Calculated properties

r2SCAN+U predicts that TlCoF4 in C2/c has a ΔE_f of -2.14 eV atom⁻¹. r²SCAN gives LaRu2B2 in I4/mmm a ΔE_f of -0.53 eV atom⁻¹. r2SCAN+rVV10 predicts that Tb16B4Br23 in C2/m has a ΔE_f of -1.74 eV atom⁻¹. r²SCAN predicts that Cu6GaO8Br in Fm-3m has a ΔE_f of -0.93 eV atom⁻¹. r²SCAN predicts that Ti6IrZn in Amm2 has a ΔE_f of -0.32 eV atom⁻¹. r²SCAN gives SrYIn6 in P4/mmm a ΔE_f of -0.45 eV atom⁻¹. r²SCAN predicts that KAsO3 in Pbcn has a ΔE_f of -1.67 eV atom⁻¹. r2SCAN+rVV10 predicts that BaCdOSe in P63mc has a ΔE_f of -1.90 eV atom⁻¹.